Relaxed structures from a DFT study of these cases, among others:
- the reaction O(surface) + 2 HBr(g) → 2 Br(surface) + H2O(g) on initially bare bixbyite In2O3(111), after replacing 0.6 O per nm² by 2 Br each
- the reaction O(surface) + Br2(g) → 2 Br(surface) + 1/2 O2(g) on initially bare bixbyite In2O3(111), after replacing 0.6 O per nm² by 2 Br each
- the reaction O(surface) + 2 HBr(g) → 2 Br(surface) + H2O(g) on initially bare bixbyite In2O3(111), after replacing 1.7 O per nm² by 2 Br each
- the reaction O(surface) + Br2(g) → 2 Br(surface) + 1/2 O2(g) on initially bare bixbyite In2O3(111), after replacing 1.7 O per nm² by 2 Br each
- the removal of one surface atom as InBr3(g) on initially bare bixbyite In2O3(111), after replacing 1.7 O per nm² by 2 Br each
- the reaction O(surface) + 2 HBr(g) → 2 Br(surface) + H2O(g) on initially bare bixbyite In2O3(111), after replacing 3.4 O per nm² by 2 Br each
- the reaction O(surface) + Br2(g) → 2 Br(surface) + 1/2 O2(g) on initially bare bixbyite In2O3(111), after replacing 3.4 O per nm² by 2 Br each
- the removal of one surface atom as InBr3(g) on initially bare bixbyite In2O3(111), after replacing 3.4 O per nm² by 2 Br each

They can include metastable forms and reference structures, such as a clean host or a free molecule. Learned potentials proposed many of the starting structures, and made any amorphous part.

The surface at one coverage (Br2In48O71), relaxed in r2SCAN+rVV10 with the first 40 atoms held:
121
Lattice="14.3236 0 0 -7.1618 12.4046 0 0 0 27" pbc="T T F"
O -0.072 6.263 2
O 1.769 9.211 2
O -1.705 9.331 2
O 3.417 6.011 2.369
O -3.668 6.436 2.37
O 0.243 12.359 2.369
O 10.505 0.03 2.508
O 8.788 2.981 2.468
O 1.933 3.287 2.508
O 5.347 3.3 2.468
O 7.343 6.12 2.468
O 9.039 9.083 2.508
In -0.003 8.268 2.784
In 6.966 1.944 2.857
In 9.152 5.06 2.857
In 5.36 5.396 2.857
In -1.804 5.543 2.966
In 3.259 8.071 2.965
In -1.463 11.191 2.966
In 10.611 2.016 3.104
In 3.6 2.203 3.105
In 1.517 5.307 3.093
In 7.267 8.181 3.105
In -3.327 8.433 3.094
In 1.802 11.065 3.093
In 0.326 2.225 3.333
In -5.4 11.005 3.333
In 5.066 11.575 3.333
O 1.904 0.682 3.372
O 12.775 1.308 3.37
O 6.798 10.41 3.373
O 5.116 0.781 3.595
O 11.085 4.04 3.595
O 5.277 7.579 3.595
O -0.346 4.232 3.854
O 3.665 9.989 3.854
O -3.326 10.585 3.854
O 1.596 7.308 4.069
O -1.633 7.364 4.07
O 0.03 10.133 4.069
O 7.22 2.208 4.948
O 8.799 5.159 4.94
O 5.449 5.055 4.955
O 10.513 1.821 5.22
O 3.467 2.375 5.243
O 7.492 8.211 5.235
O 1.974 11.64 5.339
O 1.928 4.873 5.372
O -3.93 8.294 5.365
O 0.304 1.976 5.492
O -5.597 11.144 5.471
O 5.302 11.679 5.47
In 10.523 3.985 5.746
In 2.039 0.826 5.826
In 5.383 1.287 5.757
In 12.551 1.36 5.835
In 5.599 7.133 5.757
In 6.859 10.223 5.836
In -0.005 4.144 5.975
In 7.155 4.138 5.964
In -3.6 10.325 5.965
In 3.577 10.344 5.979
In 1.745 6.928 6.124
In -2.052 7.44 6.114
In 0.301 10.454 6.131
In 8.708 1.143 6.166
In 3.788 4.283 6.191
In 8.968 6.953 6.157
O -0.308 6.289 6.487
O 1.915 8.992 6.489
O -1.631 9.538 6.461
O -3.246 12.38 6.547
O -1.936 3.404 6.576
O 5.222 9.046 6.602
O 6.831 0.07 6.75
O 10.858 5.875 6.694
O 3.808 6.454 6.717
O 5.506 3.122 6.976
O 8.864 3.269 6.969
O 7.095 6.069 6.976
O 1.658 0.794 7.941
O 12.608 0.962 7.887
O 7.213 10.576 7.921
O 0.338 4.026 8.09
O -3.907 10.186 8.141
O 3.522 10.685 8.078
O 9.1 0.761 8.216
O 3.228 4.219 8.349
O 9.224 7.451 8.298
O 0.32 10.198 8.398
In -0.316 6.051 8.62
O 1.544 6.976 8.598
O -1.935 7.587 8.566
In -1.767 9.661 8.6
In 2.099 9.153 8.671
In -3.642 12.328 8.726
In -1.573 2.969 8.848
In 10.729 6.039 8.826
In 3.685 6.251 8.846
In 8.619 9.357 8.912
In 5.342 9.603 8.858
In 7.231 0.009 8.957
In 14.188 0.063 9.034
In 1.795 2.721 8.97
In 10.946 0.154 9.147
In 8.967 2.865 9.067
In 5.212 3.202 9.081
In 7.342 6.272 9.074
O -1.922 4.989 9.44
O 3.823 8.229 9.439
O -1.814 11.578 9.417
O 7 2.138 9.459
O 8.979 4.972 9.475
O 5.518 5.276 9.476
O 6.909 8.274 9.52
O 3.678 1.85 9.559
O 10.891 2.275 9.632
O 0.052 1.994 9.902
O 5.424 11.443 9.939
Br -5.353 11.22 10.825
Br 1.823 11.518 10.949

The surface at one coverage (Br6In48O69), relaxed in r2SCAN+rVV10 with the first 40 atoms held:
123
Lattice="14.3236 0 0 -7.1618 12.4046 0 0 0 27" pbc="T T F"
O -0.072 6.263 2
O 1.769 9.211 2
O -1.705 9.331 2
O 3.417 6.011 2.369
O -3.668 6.436 2.37
O 0.243 12.359 2.369
O 10.505 0.03 2.508
O 8.788 2.981 2.468
O 1.933 3.287 2.508
O 5.347 3.3 2.468
O 7.343 6.12 2.468
O 9.039 9.083 2.508
In -0.003 8.268 2.784
In 6.966 1.944 2.857
In 9.152 5.06 2.857
In 5.36 5.396 2.857
In -1.804 5.543 2.966
In 3.259 8.071 2.965
In -1.463 11.191 2.966
In 10.611 2.016 3.104
In 3.6 2.203 3.105
In 1.517 5.307 3.093
In 7.267 8.181 3.105
In -3.327 8.433 3.094
In 1.802 11.065 3.093
In 0.326 2.225 3.333
In -5.4 11.005 3.333
In 5.066 11.575 3.333
O 1.904 0.682 3.372
O 12.775 1.308 3.37
O 6.798 10.41 3.373
O 5.116 0.781 3.595
O 11.085 4.04 3.595
O 5.277 7.579 3.595
O -0.346 4.232 3.854
O 3.665 9.989 3.854
O -3.326 10.585 3.854
O 1.596 7.308 4.069
O -1.633 7.364 4.07
O 0.03 10.133 4.069
O 7.225 2.204 4.925
O 5.455 5.041 4.925
O 8.797 5.155 4.925
O 10.534 1.812 5.227
O 3.462 2.372 5.227
O 7.482 8.216 5.227
O 1.93 4.862 5.34
O -3.918 8.298 5.34
O 1.981 11.645 5.34
O 0.283 1.954 5.502
O -5.613 11.177 5.502
O 5.322 11.673 5.502
In 5.371 1.283 5.746
In 10.522 4.01 5.746
In 5.584 7.107 5.746
In 2.039 0.864 5.856
In 12.55 1.334 5.857
In 7.159 4.133 5.942
In 6.888 10.202 5.856
In 0.024 4.116 5.981
In -3.612 10.322 5.981
In 3.58 10.367 5.981
In 8.689 1.153 6.117
In 3.813 4.299 6.117
In 1.75 6.927 6.131
In 8.976 6.948 6.117
In -2.04 7.421 6.131
In 0.282 10.457 6.131
O -0.307 6.196 6.471
O 1.944 9.04 6.471
O -1.645 9.568 6.471
O 3.875 0.004 6.577
O 12.378 3.354 6.577
O 5.225 9.043 6.577
O 6.81 0.062 6.723
O 10.86 5.867 6.723
O 3.808 6.472 6.723
O 5.549 3.092 6.934
O 8.866 3.259 6.934
O 7.063 6.049 6.934
O 12.67 0.929 8.025
O 1.628 0.963 8.025
O 7.179 10.509 8.024
O 9.053 0.76 8.149
O 0.273 3.871 8.149
O 3.291 4.18 8.149
O 9.134 7.46 8.149
O -3.948 10.229 8.149
O 3.667 10.705 8.149
O 1.512 7.007 8.416
O -1.852 7.588 8.416
O 0.333 10.21 8.416
In -0.294 6.02 8.634
In 2.09 9.14 8.634
In -1.804 9.645 8.634
In -1.738 3.075 8.748
In 5.362 9.362 8.747
In -3.632 12.368 8.747
In 7.193 0.021 8.932
In 3.581 6.16 8.931
In 10.704 6.219 8.932
In 7.159 12.403 8.935
In 8.901 2.922 9.032
In 5.239 3.231 9.032
In 7.338 6.248 9.032
In 10.813 0.208 9.116
In 1.933 2.932 9.116
In 8.732 9.261 9.115
O 6.992 2.137 9.433
O -1.956 5.04 9.412
O 8.972 4.987 9.434
O 5.514 5.277 9.434
O 3.77 8.19 9.412
O -1.821 11.575 9.412
O 3.73 1.881 9.577
O 10.824 2.289 9.578
O 6.924 8.23 9.577
Br -0.084 2.079 10.81
Br 5.397 11.292 10.81
Br -5.322 11.433 10.81
Br 2.118 5.024 10.976
Br -3.871 8.055 10.976
Br 1.746 11.727 10.976

The surface at one coverage (Br12In48O66), relaxed in r2SCAN+rVV10 with the first 40 atoms held:
126
Lattice="14.3236 0 0 -7.1618 12.4046 0 0 0 27" pbc="T T F"
O -0.072 6.263 2
O 1.769 9.211 2
O -1.705 9.331 2
O 3.417 6.011 2.369
O -3.668 6.436 2.37
O 0.243 12.359 2.369
O 10.505 0.03 2.508
O 8.788 2.981 2.468
O 1.933 3.287 2.508
O 5.347 3.3 2.468
O 7.343 6.12 2.468
O 9.039 9.083 2.508
In -0.003 8.268 2.784
In 6.966 1.944 2.857
In 9.152 5.06 2.857
In 5.36 5.396 2.857
In -1.804 5.543 2.966
In 3.259 8.071 2.965
In -1.463 11.191 2.966
In 10.611 2.016 3.104
In 3.6 2.203 3.105
In 1.517 5.307 3.093
In 7.267 8.181 3.105
In -3.327 8.433 3.094
In 1.802 11.065 3.093
In 0.326 2.225 3.333
In -5.4 11.005 3.333
In 5.066 11.575 3.333
O 1.904 0.682 3.372
O 12.775 1.308 3.37
O 6.798 10.41 3.373
O 5.116 0.781 3.595
O 11.085 4.04 3.595
O 5.277 7.579 3.595
O -0.346 4.232 3.854
O 3.665 9.989 3.854
O -3.326 10.585 3.854
O 1.596 7.308 4.069
O -1.633 7.364 4.07
O 0.03 10.133 4.069
O 5.454 5.017 4.917
O 7.283 2.221 4.986
O 8.795 5.075 4.97
O 3.482 2.369 5.229
O 7.493 8.205 5.233
O 10.461 1.888 5.273
O 1.941 4.854 5.304
O -3.945 8.285 5.319
O 1.987 11.588 5.3
O 0.271 1.963 5.494
O -5.62 11.159 5.48
O 5.292 11.683 5.505
In 10.63 4.065 5.714
In 5.604 7.129 5.723
In 2.022 0.845 5.828
In 5.369 1.266 5.762
In 12.53 1.331 5.883
In 7.097 4.155 5.943
In 6.883 10.226 5.885
In 0.034 4.159 5.981
In -3.607 10.307 5.972
In 3.561 10.314 6.01
In 8.687 1.024 6.132
In 3.792 4.286 6.116
In 1.754 6.923 6.115
In 8.978 6.939 6.148
In -2.027 7.441 6.112
In 0.272 10.379 6.135
O -0.297 6.23 6.474
O 1.947 9.006 6.526
O -1.672 9.566 6.484
O -3.297 12.397 6.54
O -1.903 3.349 6.582
O 3.853 6.443 6.641
O 5.243 9.04 6.577
O 6.801 0.035 6.703
O 10.856 5.902 6.695
O 5.554 3.075 6.996
O 7.039 6.064 6.97
Br 8.96 3.486 7.817
O 1.572 0.907 7.935
O 7.137 10.588 8.038
O 9.057 0.518 8.104
O 12.513 0.966 8.058
O 0.327 3.986 8.113
O -3.996 10.206 8.096
O 3.245 4.188 8.18
O 9.098 7.37 8.239
O 3.664 10.63 8.162
O 1.654 6.857 8.301
O -1.904 7.558 8.294
O 0.29 10.137 8.325
In -0.263 6.125 8.711
In -1.82 9.568 8.74
In -3.655 12.311 8.7
In -1.551 3.063 8.762
In 3.627 6.206 8.793
In 1.992 9.028 8.806
In 5.336 9.415 8.765
In -3.518 6.318 8.944
In 0.093 12.208 8.911
In 14.254 0.096 9.006
In 1.836 2.815 9.031
In 5.071 3.279 9.051
In 7.231 6.34 9.078
In 8.714 9.312 9.106
In 10.744 0.068 9.163
O -1.959 5.014 9.319
O 5.446 5.312 9.436
O 3.797 8.164 9.435
O -1.83 11.543 9.363
O 3.654 1.827 9.475
O 6.914 8.32 9.583
O -0.011 2.052 10.043
Br 6.922 2.064 10.412
Br 10.952 2.244 10.625
Br 8.933 5.326 10.758
Br 0.17 7.898 10.776
Br -5.34 11.546 10.781
Br -3.568 8.473 10.85
Br 1.789 11.291 10.935
Br 5.459 11.301 10.865
Br 2.085 4.342 11.312
In -0.029 2.796 12.022
Br -1.542 4.61 12.724
Br 0.557 1.069 13.659

The surface at one coverage (Br18In48O63), relaxed in r2SCAN+rVV10 with the first 40 atoms held:
129
Lattice="14.3236 0 0 -7.1618 12.4046 0 0 0 27" pbc="T T F"
O -0.072 6.263 2
O 1.769 9.211 2
O -1.705 9.331 2
O 3.417 6.011 2.369
O -3.668 6.436 2.37
O 0.243 12.359 2.369
O 10.505 0.03 2.508
O 8.788 2.981 2.468
O 1.933 3.287 2.508
O 5.347 3.3 2.468
O 7.343 6.12 2.468
O 9.039 9.083 2.508
In -0.003 8.268 2.784
In 6.966 1.944 2.857
In 9.152 5.06 2.857
In 5.36 5.396 2.857
In -1.804 5.543 2.966
In 3.259 8.071 2.965
In -1.463 11.191 2.966
In 10.611 2.016 3.104
In 3.6 2.203 3.105
In 1.517 5.307 3.093
In 7.267 8.181 3.105
In -3.327 8.433 3.094
In 1.802 11.065 3.093
In 0.326 2.225 3.333
In -5.4 11.005 3.333
In 5.066 11.575 3.333
O 1.904 0.682 3.372
O 12.775 1.308 3.37
O 6.798 10.41 3.373
O 5.116 0.781 3.595
O 11.085 4.04 3.595
O 5.277 7.579 3.595
O -0.346 4.232 3.854
O 3.665 9.989 3.854
O -3.326 10.585 3.854
O 1.596 7.308 4.069
O -1.633 7.364 4.07
O 0.03 10.133 4.069
O 7.298 2.179 4.948
O 5.449 5.055 4.919
O 8.812 5.051 4.975
O 3.48 2.343 5.221
O 7.47 8.208 5.245
O 10.501 1.886 5.259
O 1.945 4.857 5.309
O -3.934 8.283 5.327
O 1.96 11.559 5.259
O 0.308 1.987 5.49
O -5.62 11.177 5.495
O 5.279 11.705 5.528
In 5.401 1.251 5.747
In 10.634 4.077 5.71
In 5.573 7.166 5.781
In 2.025 0.858 5.878
In 12.579 1.349 5.919
In 7.103 4.154 5.889
In 8.749 1.019 6.048
In 0.056 4.134 6.011
In 6.86 10.209 6.004
In -3.621 10.309 5.973
In 3.558 10.299 5.968
In 3.805 4.261 6.083
In 1.773 6.905 6.12
In -2.036 7.434 6.125
In 0.243 10.38 6.142
In 8.947 6.975 6.153
O -0.297 6.215 6.486
O 5.143 9.092 6.483
O -1.676 9.579 6.501
O 3.914 0.002 6.573
O -1.913 3.412 6.568
O 1.901 9.035 6.641
O 10.775 5.905 6.746
O 3.841 6.401 6.726
O 6.942 0.073 6.788
O 5.583 3.055 6.887
O 7.093 6.029 6.959
Br 8.88 3.11 7.761
O 12.893 1.152 8.001
O 7.407 10.533 8.034
O 1.646 0.981 8.058
O 3.329 3.991 8.115
O -3.907 10.22 8.121
O 0.337 3.935 8.193
O 8.991 7.531 8.223
Br 2.852 12.009 8.246
O 1.64 6.769 8.312
O -1.907 7.544 8.294
O 0.134 10.168 8.425
In -0.305 6.033 8.713
In -3.732 12.332 8.697
In -1.618 3.071 8.79
In 1.645 8.834 8.847
In -1.927 9.572 8.823
In 3.615 6.003 8.879
In -3.578 6.335 8.946
In 0.084 12.243 8.935
In 5.248 3.185 8.964
In 7.065 12.348 9
In 7.397 6.169 9.079
In 1.937 2.88 9.219
In 8.759 9.382 9.17
O 5.564 5.217 9.285
O -2.003 5.003 9.377
O 6.573 1.71 9.595
O -1.941 11.619 9.576
O 3.807 1.779 9.753
O 9.136 5.298 9.807
Br 3.991 8.523 9.753
Br 10.706 2.186 10.573
Br 5.305 11.449 10.744
Br 0.127 7.869 10.835
Br -5.302 11.519 10.841
Br 0.031 2.179 10.915
Br 7.119 8.074 10.86
Br -3.472 8.418 10.872
In 5.432 0.83 11.135
Br 2.567 4.864 11.059
In 9.347 4.169 11.527
Br 0.678 11.897 11.503
Br 6.939 3.682 12.139
Br 10.707 5.32 13.212
Br 4.259 0.816 13.262
Br 3.41 9.791 13.544
In 5.346 11.344 13.488
Br 7.551 10.363 14.035
Br 12.124 1.299 14.105

The surface at one coverage (Br24In48O60), relaxed in r2SCAN+rVV10 with the first 40 atoms held:
132
Lattice="14.3236 0 0 -7.1618 12.4046 0 0 0 27" pbc="T T F"
O -0.072 6.263 2
O 1.769 9.211 2
O -1.705 9.331 2
O 3.417 6.011 2.369
O -3.668 6.436 2.37
O 0.243 12.359 2.369
O 10.505 0.03 2.508
O 8.788 2.981 2.468
O 1.933 3.287 2.508
O 5.347 3.3 2.468
O 7.343 6.12 2.468
O 9.039 9.083 2.508
In -0.003 8.268 2.784
In 6.966 1.944 2.857
In 9.152 5.06 2.857
In 5.36 5.396 2.857
In -1.804 5.543 2.966
In 3.259 8.071 2.965
In -1.463 11.191 2.966
In 10.611 2.016 3.104
In 3.6 2.203 3.105
In 1.517 5.307 3.093
In 7.267 8.181 3.105
In -3.327 8.433 3.094
In 1.802 11.065 3.093
In 0.326 2.225 3.333
In -5.4 11.005 3.333
In 5.066 11.575 3.333
O 1.904 0.682 3.372
O 12.775 1.308 3.37
O 6.798 10.41 3.373
O 5.116 0.781 3.595
O 11.085 4.04 3.595
O 5.277 7.579 3.595
O -0.346 4.232 3.854
O 3.665 9.989 3.854
O -3.326 10.585 3.854
O 1.596 7.308 4.069
O -1.633 7.364 4.07
O 0.03 10.133 4.069
O 5.48 5.042 4.935
O 7.276 2.175 4.979
O 8.812 5.054 4.995
O 10.432 1.867 5.232
O 3.505 2.343 5.237
O 1.971 4.872 5.272
O 7.477 8.205 5.254
O -3.931 8.254 5.341
O 1.945 11.567 5.287
O 0.344 1.941 5.481
O -5.629 11.151 5.502
O 5.273 11.751 5.545
In 12.556 1.431 5.744
In 10.628 4.083 5.72
In 5.398 1.254 5.78
In 5.593 7.169 5.78
In 2.041 0.829 5.891
In 0.085 4.113 5.99
In 7.114 4.139 5.956
In 6.854 10.226 6.01
In -3.63 10.292 5.972
In 3.551 10.312 5.954
In 8.722 1.019 6.106
In 3.816 4.28 6.064
In 1.782 6.921 6.109
In -2.033 7.388 6.131
In 8.943 6.96 6.173
In 0.231 10.375 6.154
O -1.861 3.441 6.257
O 5.148 9.116 6.436
O -0.266 6.231 6.456
O -1.691 9.526 6.51
O 1.91 9.051 6.618
O -3.25 12.386 6.576
O 3.837 6.451 6.692
O 10.782 5.9 6.832
O 6.927 0.067 6.87
O 5.623 3.024 6.993
O 7.102 6.022 7
Br 9.022 3.124 7.801
O 1.589 0.879 8.067
O 0.48 4.013 8.074
O 3.324 4.099 8.072
O -3.972 10.216 8.105
O 7.315 10.484 8.1
O 8.986 7.515 8.247
O 1.637 6.851 8.348
O -1.835 7.424 8.357
O 0.115 10.072 8.434
Br 2.698 11.94 8.371
Br 12.519 1.464 8.454
In -0.218 5.912 8.62
In 3.62 6.076 8.847
In 1.723 8.898 8.842
In -1.968 9.505 8.764
In -3.67 12.347 8.751
In 5.102 3.249 9.04
In -3.624 6.371 9
In 1.885 2.896 9.086
In 7.4 6.131 9.148
In -0.027 12.096 9.054
In 7.174 12.256 9.133
In 8.756 9.361 9.172
O 5.539 5.268 9.28
Br 4.156 8.647 9.499
O -1.937 11.486 9.464
O 3.676 1.85 9.56
O 9.142 5.346 9.947
Br 7.015 1.959 10.308
Br -1.857 4.898 10.346
Br 7.156 8.129 10.88
Br -3.395 8.492 10.869
Br -5.315 11.487 10.921
Br 2.611 4.922 11.019
Br 0.18 2.2 11.091
Br 0.463 8.045 11.089
Br 5.202 11.573 11.136
Br 1.274 11.553 11.627
Br 10.313 2.387 11.793
In 9.202 4.629 11.946
Br 6.713 4.684 12.366
Br 3.956 8.361 13.068
In 1.7 9.542 13.18
Br 10.377 6.139 13.521
In 1.049 2.354 13.625
In 5.419 10.877 13.617
Br 3.251 1.286 13.68
Br 0.527 4.664 14.257
Br 7.409 9.62 14.303
Br 13.407 0.956 14.589
Br 0.005 8.929 14.832
Br 3.188 11.436 14.751
